We ran DFT (r2SCAN) on Ta$_{2}$NbRu$_{3}$ in Pmma and found that its bulk modulus is 262 GPa.